| Formula | System | Method | Remark | Result |
|---|---|---|---|---|
| otherwise H-covered Si(001)-2×1 | reaction GeH3Cl(g) → GeH3* + Cl* (dissociative adsorption) at the two atoms of one dimer (bare Si and bare Si), 2.36 nm² cell | r2SCAN+rVV10 | its k-points omit Γ, so the gap may be too wide | calculated E_gap (thin slab, incl. surface states, before reaction) 1.17 eV; calculated thin-slab band gap including surface states at the transition state 1.64 eV; calculated energy gap of the thin slab including surface states with the products bound to the surface 1.96 eV |
| 4H-SiC(000-1) with an adlayer of H | neutral Ga atom on Si's site, 0.98 nm² cell | HSE06-D3(BJ)//r2SCAN+rVV10 | a state is metallic, and so sensitive to the k-mesh; its electronic state is in doubt; its k-points omit Γ, so the gap may be too wide | calculated gap of the thin slab with its surface states (with Ga in the second atomic layer) 0.12 eV; highest occupied level of the slab (with Ga in the second atomic layer, relative to vacuum) -4.65 eV; lowest unoccupied level of the slab (with Ga in the second atomic layer, relative to vacuum) -4.54 eV; calculated gap of the thin slab with its surface states (with Ga in the fourth atomic layer) 0.12 eV; highest occupied level of the slab (with Ga in the fourth atomic layer, relative to vacuum) -4.50 eV; lowest unoccupied level of the slab (with Ga in the fourth atomic layer, relative to vacuum) -4.38 eV |
| amorphous Si3N4 with 4.3 NH2 and 4.3 NH per nm² | etch step (*N)2SiF2 + HF(g) + HF(g) → (*N)SiF3 + *NH + HF(g) (HF breaking the Si-N back bond, with a second HF as the proton's relay; once the site has reacted with 1 HF), at the Si that starts bonded to F at 1.59, F at 1.61, N at 1.73 and N at 1.75 Å, whose 1.73 Å bond breaks, 1.16 nm² cell | HSE06-D3(BJ)//r2SCAN+rVV10 | one patch of a glass that a learned potential made; one site of one small amorphous model; the surface is metastable, as it has a lower form | calculated electronic gap of the starting thin slab model, counting surface states 4.71 eV; HOMO level of the slab before the etch step (E_vac = 0) -5.53 eV; lowest unoccupied level of the slab relative to the vacuum level before reaction -0.82 eV |
| amorphous SiO2 functionalized with Si-CH3 at 4.1 groups per nm² | etch step (*O)2Si(CH3)2 + HF(g) + H2O(g) → (*O)2SiF(CH3) + CH4(g) + H2O(g) (HF replacing CH3, with H2O as the proton's relay), at the Si that starts bonded to O at 1.64, O at 1.65, C at 1.84 and C at 1.85 Å, whose 1.85 Å bond breaks, 1.45 nm² cell | HSE06-D3(BJ)//r2SCAN+rVV10 | one patch of a glass that a learned potential made; one site of one small amorphous model | calculated electronic gap of the starting thin slab model, counting surface states 6.96 eV; HOMO level of the slab before the etch step (E_vac = 0) -7.94 eV; lowest unoccupied level of the slab relative to the vacuum level before reaction -0.98 eV; calculated band gap of the thin slab at the transition state, including surface states 6.94 eV |
| dimerized Si0.5Ge0.5(100)-(2×1) with all dimer atoms singly capped by hydrogen | etch step (*GeH)(*Si)2SiH + HCl(g) → (*GeH)(*Si)SiHCl + *SiH (HCl breaking the Si-Si back bond), at the Si that starts bonded to H at 1.49, Si at 2.35, Si at 2.36 and Ge at 2.46 Å, whose 2.36 Å bond breaks, 1.22 nm² cell | HSE06-D3(BJ)//r2SCAN+rVV10 | its k-points omit Γ, so the gap may be too wide; one random arrangement of the alloy | calculated electronic gap of the starting thin slab model, counting surface states 2.07 eV; HOMO level of the slab before the etch step (E_vac = 0) -5.27 eV; lowest unoccupied level of the slab relative to the vacuum level before reaction -3.20 eV; calculated band gap of the thin slab at the transition state, including surface states 2.05 eV; calculated E_gap (thin slab, incl. surface states, products adsorbed) 2.16 eV |
| AlN(10-10), with one OH on each top Al and one H on each top N | etch step *Al + *OH + HCl(g) → *Al-Cl + H2O(g) (HCl turning OH into H2O), 0.93 nm² cell | HSE06-D3(BJ)//r2SCAN+rVV10 | the surface is metastable, as it has a lower form | calculated electronic gap of the starting thin slab model, counting surface states 5.85 eV; HOMO level of the slab before the etch step (E_vac = 0) -7.55 eV; lowest unoccupied level of the slab relative to the vacuum level before reaction -1.69 eV; calculated gap between the highest occupied and lowest unoccupied levels of the thin slab, surface states included, after the step and loss of any gaseous product 5.89 eV; position of the slab's highest occupied electronic level after the step and loss of any gaseous product (vacuum level set to zero) -7.88 eV; vacuum-referenced energy of the slab's lowest unoccupied state after reaction and desorption of any volatile product -1.99 eV |
| non-crystalline Si2N2O with functional groups at areal densities of 1.7 nm⁻² (NH2), 3.4 nm⁻² (OH) and 3.4 nm⁻² (NH) | etch step (*NH)(*O)SiF2 + HF(g) + H2O(g) → (*O)SiF3···*NH2 + H2O(g) (HF adding across the Si-N back bond, with H2O as the proton's relay; once the site has reacted with 1 HF), at the Si that starts bonded to F at 1.58, F at 1.60, O at 1.62 and N at 1.68 Å, 1.18 nm² cell | r2SCAN+rVV10 | one patch of a glass that a learned potential made; one site of one small amorphous model; the surface is metastable, as it has a lower form | calculated electronic gap of the starting thin slab model, counting surface states 4.40 eV; calculated band gap of the thin slab at the transition state, including surface states 4.39 eV |
| Ge(100)-(2×1), with one H on each dimer atom | etch step (*Ge)2(*GeH)GeF + HF(g) + HF(g) → (*Ge)2GeF2 + *GeH2 + HF(g) (HF breaking the Ge-Ge dimer bond, with a second HF as the proton's relay), 1.28 nm² cell | HSE06-D3(BJ)//r2SCAN+rVV10 | its k-points omit Γ, so the gap may be too wide | calculated electronic gap of the starting thin slab model, counting surface states 1.75 eV; HOMO level of the slab before the etch step (E_vac = 0) -5.41 eV; lowest unoccupied level of the slab relative to the vacuum level before reaction -3.66 eV; calculated band gap of the thin slab at the transition state, including surface states 1.60 eV; calculated gap between the highest occupied and lowest unoccupied levels of the thin slab, surface states included, after the step and loss of any gaseous product 1.83 eV; position of the slab's highest occupied electronic level after the step and loss of any gaseous product (vacuum level set to zero) -5.45 eV |
| hydroxylated monoclinic ZrO2(001), with 7.5 bridging OH per nm² | reaction O-H* + Hf(NEtMe)4 → O-Hf(NEtMe)3* + HNEtMe (first ligand exchange), 1.07 nm² cell | r2SCAN+rVV10 | crowded by its periodic images | calculated thin-slab band gap including surface states at the transition state 2.66 eV |
| clean Si(001)-2×1, strained by +1.5% in its plane | neutral C atom on Si's site, 2.44 nm² cell | HSE06-D3(BJ)//r2SCAN+rVV10 | its k-points omit Γ, so the gap may be too wide | calculated gap of the thin slab with its surface states (with C in the top atomic layer) 0.78 eV; highest occupied level of the slab (with C in the top atomic layer, relative to vacuum) -5.34 eV; lowest unoccupied level of the slab (with C in the top atomic layer, relative to vacuum) -4.56 eV; calculated gap of the thin slab with its surface states (with C in the second atomic layer) 0.64 eV; highest occupied level of the slab (with C in the second atomic layer, relative to vacuum) -5.36 eV; lowest unoccupied level of the slab (with C in the second atomic layer, relative to vacuum) -4.72 eV |
| clean GaP(110) | reaction Al(CH3)3(g) → Al(CH3)2* + CH3* (dissociative adsorption; Al(CH3)2 goes to the P atom and CH3 to the Ga atom) at two bonded surface atoms (bare Ga and bare P), 1.25 nm² cell | HSE06-D3(BJ)//r2SCAN+rVV10 | its k-points omit Γ, so the gap may be too wide | calculated E_gap (thin slab, incl. surface states, before reaction) 2.34 eV; E_HOMO (slab, vs. vacuum, before reaction) -6.03 eV; slab LUMO energy relative to vacuum before the reaction step -3.69 eV; calculated thin-slab band gap including surface states at the transition state 2.38 eV; calculated energy gap of the thin slab including surface states with the products bound to the surface 2.40 eV |